We ran PBEsol on SnZnTe2 in R-3m, rhombohedral and found that its formation enthalpy is -0.2 eV per atom. We ran PBE on Co2IrAl in Immm, orthorhombic (remark: doubtful: it includes the strain energy of another functional's geometry) and found that its formation enthalpy is -0.2 eV per atom. When Hf3NbO8 in Amm2, orthorhombic is calculated with SCAN (remark: doubtful: it includes the strain energy of another functional's geometry), the formation enthalpy is -3.5 eV per atom. We ran PBE on V10BC9 in P3m1, trigonal and found that its formation enthalpy is 0.1 eV per atom. We ran BLYP on CsPt2S3 in R-3m, rhombohedral and found that its formation enthalpy is -0.8 eV per atom. We ran PBE+D4 on CaIn2Si2 in P4mm and found that its formation enthalpy is 0.1 eV per atom. We ran rev-vdW-DF2 on Mo3ZrS8 in P-6m2 and found that its formation enthalpy is -1.1 eV per atom. We ran PBE on La3Ni3P7 in Amm2, orthorhombic and found that its formation enthalpy is -0.9 eV per atom.